With DFT-r2SCAN, we obtain for RhCo2Pt2 (#12) a volume of 14 Å³/atom.
With DFT-HSE06, we obtain for BaNiGe2 (#63) a lowest optical phonon at the zone centre (negative if imaginary) of 75.30 cm⁻¹.